First-principles data

According to PBEsol on HSE06 geometries, F_O–S_O in monoclinic hafnium(IV) oxide (charge 0, spin 1/2, on the O site with 3 Hf at a mean 2.08 Å and the O site with 3 Hf at a mean 2.08 Å, about C1 symmetry, nucleus: Hf with 7 O at 2.04 to 2.27 Å, 5.61 Å from the atom with the most spin) (remark: this charge is never the stable one) has a local spin population from Voronoi analysis of 0.008 electrons.
At the PBEsol on HSE06 geometries level, Be on C's site in 4H-SiC (P63mc) (4H polytype, charge +1, spin 3/2, on the quasi-cubic site of C, about C3v symmetry, nucleus: Si with 3 C at 1.85 Å and 1 Be at 2.11 Å, 2.11 Å from the atom with the most spin) (remark: this charge is never the stable one) shows a local spin population from Voronoi analysis of 0.208 electrons.